Computed values

(0001)-oriented wurtzite Al0.75Sc0.25N between short-circuited tantalum-terminated TaN(111) electrodes, 8 cation planes in the film, cation-ordered with zigzag chains of the minority species, lattice mismatch taken up by straining the rock-salt TaN, sharp-interface monodomain model by TASK on r2SCAN+rVV10 geometries (remark: the same calculation in HSE06 missed its lab check; an electrode reconstructed) => Schottky barrier for electrons ΦBn (P away from the contact) 1.72 eV, electron barrier height for polarization directed toward the interface 2.02 eV, hole barrier Φh at the interface with negative bound polarization charge 3.06 eV, p-type SBH (polarization into the interface) 2.76 eV
bcc Mo(110) / 6 atomic planes of O-terminated monoclinic MoO2(010) / bcc Mo(110) junction, lowest layer named first, shared in-plane supercell holding 12:3:12 surface cells, peak strain 2.8%, angle between close-packed rows across the lower interface 12°, across the upper 12° by r2SCAN + Landauer transport (remark: this method missed its lab check on sharp joins of pure metals; an idealized interface; a layer is distorted or partly rebuilt; a lower structure may exist) => RA product 3.27 fΩ m², mean reflection coefficient for electrons 79.3 %, Landauer conductance per unit area 0.2425 ×10¹⁵ S/m²